First-principles data

## gallium zinc oxide (amorphous, 1 Ga per 2 Zn), Zn atom (bonded to 4 O; 3.65 Å from the defect) at interstitial H (charge -1; as a hydroxyl; nearest metals Zn at 2.4 Å, Zn at 2.4 Å, Zn at 2.4 Å, Zn at 2.7 Å and Ga at 2.9 Å)
DFT (r2SCAN) results
remark: not checked against measurements; a learned potential made the glass; it may ionize in a larger cell; metals trap two of the electrons, and in HSE06 such forms are almost never as stable as charge +1; includes a lasting rearrangement of the glass; without the cell's charged background, about 0.2 eV higher per unit of positive charge; with the core hole its sign may differ
initial-state Zn 1s binding-energy shift (relative to its element's mean in the defect-free film): -0.24 eV
initial-state Zn 1s binding-energy shift (relative to the same atom without the defect): 0.02 eV

## In-Ga-Zn oxide (amorphous, 1:3:6 metal atomic ratio), Zn atom (bonded to 4 O; 3.28 Å from the defect) at an O vacancy (charge +2; the missing O was bonded to 2 Ga and 2 Zn; nearest metals Zn at 2.1 Å, Ga at 2.5 Å, Zn at 2.5 Å, Ga at 3.3 Å and Ga at 3.3 Å)
DFT (r2SCAN) results
remark: not checked against measurements; a learned potential made the glass; includes a lasting rearrangement of the glass; without the cell's charged background, about 0.2 eV higher per unit of positive charge; with the core hole its sign may differ
initial-state Zn 1s binding-energy shift (relative to its element's mean in the defect-free film): -0.45 eV
initial-state Zn 1s binding-energy shift (relative to the same atom without the defect): -0.18 eV

## gallium zinc oxide (amorphous, 1 Ga per 5 Zn), Zn atom (bonded to 4 O; 3.29 Å from the defect) at interstitial H (charge +1; as a hydroxyl; nearest metals Zn at 2.4 Å, Zn at 2.4 Å, Zn at 2.5 Å, Zn at 2.5 Å and Zn at 2.7 Å)
DFT (r2SCAN) results
remark: not checked against measurements; a learned potential made the glass; without the cell's charged background, about 0.2 eV higher per unit of positive charge; with the core hole its sign may differ
initial-state Zn 1s binding-energy shift (relative to its element's mean in the defect-free film): -0.02 eV
initial-state Zn 1s binding-energy shift (relative to the same atom without the defect): 0.13 eV

## indium zinc oxide (amorphous, 1 In per 3 Zn), Zn atom (bonded to 4 O; 3.42 Å from the defect) at interstitial H (charge -1; as a hydroxyl; nearest metals Zn at 2.4 Å, Zn at 2.7 Å, Zn at 2.7 Å, In at 2.8 Å and In at 2.9 Å)
DFT (r2SCAN) results
remark: not checked against measurements; a learned potential made the glass; it may ionize in a larger cell; metals trap two of the electrons, and in HSE06 such forms are almost never as stable as charge +1; includes a lasting rearrangement of the glass; without the cell's charged background, about 0.2 eV higher per unit of positive charge; with the core hole its sign may differ
initial-state Zn 1s binding-energy shift (relative to its element's mean in the defect-free film): 0.24 eV
initial-state Zn 1s binding-energy shift (relative to the same atom without the defect): -0.01 eV

## amorphous Ga-Zn oxide (Ga:Zn = 2:1), Zn atom (neighbours O at 1.92, 1.93, 1.94 and 2.05 Å; nearest metal Ga at 2.97 Å), defect-free, quenched sample 8
DFT (r2SCAN) results
remark: not checked against measurements; a learned potential made the glass
initial-state Zn 1s binding-energy shift (relative to its element's mean in the defect-free film): -0.17 eV

## In-Ga-Zn oxide (amorphous, 1:1:4 metal atomic ratio), Zn atom (neighbours O at 1.83, 2.02, 2.07 and 2.07 Å; nearest metal Zn at 2.60 Å; 2.44 Å from the defect) at interstitial H (charge +1; as a hydroxyl; nearest metals Zn at 2.4 Å, Zn at 2.4 Å, Zn at 2.5 Å, Zn at 2.7 Å and In at 2.7 Å)
DFT (r2SCAN) results
remark: not checked against measurements; a learned potential made the glass; without the cell's charged background, about 0.2 eV higher per unit of positive charge; with the core hole its sign may differ
initial-state Zn 1s binding-energy shift (relative to its element's mean in the defect-free film): 0.62 eV
initial-state Zn 1s binding-energy shift (relative to the same atom without the defect): 0.43 eV

## gallium zinc oxide (amorphous, 1 Ga per 1 Zn), Zn atom (bonded to 4 O; 3.81 Å from the defect) at an O vacancy holding one H (charge -1; as H on metal; the missing O was bonded to 1 Ga and 2 Zn; nearest metals Zn at 1.5 Å, Zn at 2.1 Å, Ga at 2.7 Å, Ga at 2.9 Å and Ga at 3.4 Å)
DFT (r2SCAN) results
remark: not checked against measurements; a learned potential made the glass; metals trap two of the electrons; without the cell's charged background, about 0.2 eV higher per unit of positive charge; with the core hole its sign may differ
initial-state Zn 1s binding-energy shift (relative to its element's mean in the defect-free film): -0.01 eV
initial-state Zn 1s binding-energy shift (relative to the same atom without the defect): -0.04 eV

## amorphous In-Ga-Zn oxide (In:Ga:Zn = 1:1:2), Zn atom (bonded to 4 O; 3.80 Å from the defect) at an O vacancy holding one H (charge -1; as H on metal; the missing O was bonded to 2 Ga and 1 Zn; nearest metals Ga at 1.5 Å, Ga at 1.7 Å, Zn at 2.1 Å, Zn at 3.2 Å and Zn at 3.4 Å)
DFT (r2SCAN) results
remark: not checked against measurements; a learned potential made the glass; metals trap two of the electrons, and in HSE06 such forms are almost never as stable as charge +1; without the cell's charged background, about 0.2 eV higher per unit of positive charge; with the core hole its sign may differ
initial-state Zn 1s binding-energy shift (relative to its element's mean in the defect-free film): 0.44 eV
initial-state Zn 1s binding-energy shift (relative to the same atom without the defect): -0.28 eV

## a-InGaZnO4 model prepared by cooling at 270 K/ps, Zn atom (bonded to 4 O; to 5 O without the defect; 1.87 Å from the defect) at an O vacancy (charge +2; the missing O was bonded to 1 In, 1 Ga and 1 Zn; nearest metals Zn at 1.9 Å, In at 2.2 Å, Zn at 2.5 Å, Ga at 3.1 Å and Zn at 3.4 Å)
DFT (r2SCAN) results
remark: not checked against measurements; a learned potential made the glass; includes a lasting rearrangement of the glass; without the cell's charged background, about 0.2 eV higher per unit of positive charge; with the core hole its sign may differ
initial-state Zn 1s binding-energy shift (relative to its element's mean in the defect-free film): 0.14 eV
initial-state Zn 1s binding-energy shift (relative to the same atom without the defect): 0.47 eV

## amorphous In-Zn oxide (In:Zn = 1:5), Zn atom (neighbours O at 1.91, 1.94 and 2.03 Å; H at 1.65 Å; nearest metal Zn at 2.86 Å; 1.65 Å from the defect) at interstitial H (charge -1; as H on metal; nearest metals Zn at 1.7 Å, Zn at 1.7 Å, Zn at 2.1 Å, Zn at 2.6 Å and In at 3.1 Å)
DFT (r2SCAN) results
remark: not checked against measurements; a learned potential made the glass; usually not the lowest form at this charge; without the cell's charged background, about 0.2 eV higher per unit of positive charge; with the core hole its sign may differ
initial-state Zn 1s binding-energy shift (relative to its element's mean in the defect-free film): 0.24 eV
initial-state Zn 1s binding-energy shift (relative to the same atom without the defect): 0.26 eV

## In-Ga-Zn oxide (amorphous, 2:3:1 metal atomic ratio), Zn atom (bonded to 4 O and 1 H; to 4 O without the defect; 2.03 Å from the defect) at an O vacancy holding one H (charge +1; as H on metal; the missing O was bonded to 2 Ga and 1 Zn; nearest metals Ga at 1.7 Å, Ga at 1.7 Å, Zn at 2.6 Å, Ga at 3.5 Å and Zn at 3.5 Å)
DFT (r2SCAN) results
remark: not checked against measurements; a learned potential made the glass; includes a lasting rearrangement of the glass; without the cell's charged background, about 0.2 eV higher per unit of positive charge; with the core hole its sign may differ
initial-state Zn 1s binding-energy shift (relative to its element's mean in the defect-free film): 0.49 eV
initial-state Zn 1s binding-energy shift (relative to the same atom without the defect): 0.41 eV

## In-Ga-Zn oxide (amorphous, 5:1:6 metal atomic ratio), Zn atom (bonded to 4 O; 3.99 Å from the defect) at interstitial H (charge +1; as a hydroxyl; nearest metals Ga at 2.6 Å, In at 2.7 Å, In at 2.8 Å, In at 2.9 Å and Zn at 3.3 Å)
DFT (r2SCAN) results
remark: not checked against measurements; a learned potential made the glass; without the cell's charged background, about 0.2 eV higher per unit of positive charge; with the core hole its sign may differ
initial-state Zn 1s binding-energy shift (relative to its element's mean in the defect-free film): 0.25 eV
initial-state Zn 1s binding-energy shift (relative to the same atom without the defect): -0.02 eV

## amorphous In-Ga-Zn oxide (In:Ga:Zn = 4:1:1), Zn atom (bonded to 3 O; to 4 O without the defect; 1.71 Å from the defect) at an O vacancy with one H 4.2 Å away (charge -1; as H on metal; the missing O was bonded to 1 In and 2 Ga; the metals nearest to the vacant site are Zn at 1.7 Å, In at 1.8 Å, In at 2.3 Å, In at 2.4 Å and Ga at 3.5 Å)
DFT (r2SCAN) results
remark: not checked against measurements; a learned potential made the glass; metals trap two of the electrons, and in HSE06 such forms are almost never as stable as charge +1; without the cell's charged background, about 0.2 eV higher per unit of positive charge; with the core hole its sign may differ
initial-state Zn 1s binding-energy shift (relative to its element's mean in the defect-free film): 0.97 eV
initial-state Zn 1s binding-energy shift (relative to the same atom without the defect): 0.75 eV

## amorphous In-Zn oxide (In:Zn = 2:1), Zn atom (bonded to 4 O; 3.91 Å from the defect) at an O vacancy holding one H (charge +1; as H on metal; the missing O was bonded to 3 In; nearest metals In at 2.0 Å, In at 2.3 Å, In at 3.4 Å, In at 3.6 Å and In at 3.8 Å)
DFT (r2SCAN) results
remark: not checked against measurements; a learned potential made the glass; without the cell's charged background, about 0.2 eV higher per unit of positive charge; with the core hole its sign may differ
initial-state Zn 1s binding-energy shift (relative to its element's mean in the defect-free film): 0.00 eV
initial-state Zn 1s binding-energy shift (relative to the same atom without the defect): 0.01 eV

## In-Ga-Zn oxide (amorphous, 1:2:1 metal atomic ratio), Zn atom (bonded to 4 O; 3.70 Å from the defect) at interstitial H (charge -1; as H on metal; nearest metals Ga at 1.5 Å, Zn at 2.3 Å, Ga at 3.1 Å, Ga at 3.2 Å and Ga at 3.2 Å)
DFT (r2SCAN) results
remark: not checked against measurements; a learned potential made the glass; usually not the lowest form at this charge; without the cell's charged background, about 0.2 eV higher per unit of positive charge; with the core hole its sign may differ
initial-state Zn 1s binding-energy shift (relative to its element's mean in the defect-free film): 0.25 eV
initial-state Zn 1s binding-energy shift (relative to the same atom without the defect): -0.35 eV

## indium zinc oxide (amorphous, 1 In per 1 Zn), Zn atom (bonded to 4 O; 2.85 Å from the defect) at interstitial H (charge -1; as a hydroxyl; nearest metals In at 2.2 Å, Zn at 2.3 Å, Zn at 2.3 Å, Zn at 2.5 Å and Zn at 2.8 Å)
DFT (r2SCAN) results
remark: not checked against measurements; a learned potential made the glass; it may ionize in a larger cell; metals trap two of the electrons, and in HSE06 such forms are almost never as stable as charge +1; without the cell's charged background, about 0.2 eV higher per unit of positive charge; with the core hole its sign may differ
initial-state Zn 1s binding-energy shift (relative to its element's mean in the defect-free film): 0.06 eV
initial-state Zn 1s binding-energy shift (relative to the same atom without the defect): 0.07 eV

## amorphous In-Ga-Zn oxide (In:Ga:Zn = 1:4:1), Zn atom (bonded to 5 O; to 4 O without the defect; 2.47 Å from the defect) at interstitial H (charge -1; as a hydroxyl; nearest metals Ga at 2.5 Å, Zn at 2.5 Å, Ga at 2.5 Å, Ga at 2.5 Å and Ga at 2.7 Å)
DFT (r2SCAN) results
remark: not checked against measurements; a learned potential made the glass; metals trap two of the electrons, and in HSE06 such forms are almost never as stable as charge +1; includes a lasting rearrangement of the glass; without the cell's charged background, about 0.2 eV higher per unit of positive charge; with the core hole its sign may differ
initial-state Zn 1s binding-energy shift (relative to its element's mean in the defect-free film): -0.39 eV
initial-state Zn 1s binding-energy shift (relative to the same atom without the defect): -0.27 eV